Computed values

The reaction GaCl3(g) + H* → GaCl2* + HCl(g) (exchange with a surface group; the two bonds swap partners) at a surface Si atom on H-terminated Si(111) (1.15 nm² surface cell) was studied in transition-state theory on RPBE//r2SCAN+rVV10 (remark: not checked against measurements), where its lg(r/s⁻¹) per free surface site, gas → TS, 1 Torr, 400 °C equals -9.9, its lg(r/s⁻¹) per free surface site, gas → TS, 1 Torr, 600 °C equals -7.0, its lg(r/s⁻¹) per free surface site, gas → TS, 1 Torr, 800 °C equals -5.2 and its lg(r/s⁻¹) per free surface site, gas → TS, 1 Torr, 1000 °C equals -3.9.
The reaction O-H* + Si(nPr)Cl3 → O-Si(nPr)Cl2* + HCl (first ligand exchange) on OH-terminated amorphous SiO₂ (4.1 OH/nm²) (1.45 nm² surface cell) was studied in transition-state theory on RPBE//r2SCAN+rVV10 (remark: r2SCAN+rVV10 missed its lab check on barriers; a higher saddle may lie on the way; one patch of a glass that a learned potential made), where its lg(r/s⁻¹) per free surface site, gas → TS, 1 Torr, 100 °C equals -21.2, its lg(r/s⁻¹) per free surface site, gas → TS, 1 Torr, 200 °C equals -17.0, its lg(r/s⁻¹) per free surface site, gas → TS, 1 Torr, 300 °C equals -14.3 and its lg(r/s⁻¹) per free surface site, gas → TS, 1 Torr, 400 °C equals -12.3.